compound & space group & system & theory & calculated bandgap [eV] \\
\hline
Sr3As2 & P-3m1 & (0001) surface, 13.5 Å film & HSE06 hybrid DFT & 1.63 \\
monoclinic Au$_{4}$Ag$_{3}$Sn$_{2}$ (100) & No. 12 & 8.7 Å thick film & HSE06 hybrid DFT & 0.00 \\
RbKCd2As2 & P-3m1 & (11-20) surface, 6.8 Å film & HISS & 1.17 \\
Li2Al2Se3S & C2 & - & r2SCAN meta-GGA & 3.59 \\
Hf2CrN3 & I4/mmm & (001) surface, 19.7 Å film & HSE06 hybrid DFT & 0.00 \\
rhombohedral KCd$_{2}$Zn$_{2}$As$_{3}$ (11-20) & No. 166 & 8.4 Å thick film & HSE12 & 1.37 \\
HgZn2S3 & Fdd2 & (010) surface, 17.6 Å film & BEEF-vdW & 1.45 \\
tetragonal TaRuRhGa (100) & No. 119 & 8.2 Å thick film & TM & 0.00 \\
orthorhombic BeZnSe$_{2}$ & No. 26 & - & r2SCAN meta-GGA & 2.98 \\
Y2CN2O2 & P-3m1 & (11-20) surface, 9.2 Å film & HSE12 & 4.39 \\
trigonal HfTa$_{3}$C$_{2}$As$_{2}$ (11-20) & No. 156 & 6.6 Å thick film & r²SCAN+SOC & 0.00 \\
orthorhombic SrPb$_{4}$Se$_{2}$S$_{3}$ & No. 71 & - & HSE06 hybrid DFT & 1.43 \\
orthorhombic ScNiAl$_{2}$ (001) & No. 63 & 6.6 Å thick film & HSE06 hybrid DFT & 0.00 \\
monoclinic IrPdSi$_{2}$ (110) & No. 11 & 8.8 Å thick film & HISS & 0.00 \\
Y$_{6}$MnSn$_{2}$ & - & (10-10) slab, thickness: approx. 14 Å, indexing: ordered cell, substitution: Pb for outermost Sn & HSE06 hybrid DFT & 0.00 \\
hexagonal TiSiO$_{4}$ (titanium orthosilicate) & No. 186 & - & mTASK & 5.33 \\